Formula	Symmetry	System	Theory	Median mean free path Λ of thermal energy carriers [nm]	κ-weighted median phonon speed [km/s]	Median lifetime of heat-carrying phonons [ps]
O₆Sb₂U	C2/m	temperature: 600 K	r²SCAN+rVV10	8.8	2.2	3.8
As₂CaO₈Zr	I-4m2	temperature: 300 K	r²SCAN	31	3.7	7.5